Simulation summary

Compound	Symmetry	Theory	Voigt–Reuss–Hill shear modulus [GPa]	E_Hill [GPa]	Elastic stiffness constant C11 [GPa]	Elastic stiffness constant C12 [GPa]	Elastic stiffness constant C13 [GPa]	Elastic stiffness constant C33 [GPa]
CeTeF	P4/nmm	SevenNet-l3i5 (machine-learned potential)	20.21	53.29	88.30	49.81	32.92	54.36
MnGe3S2Te2	R-3m	MACE-MPA-0 (machine-learned potential)	22.88	60.56	85.98	42.62	44.38	79.84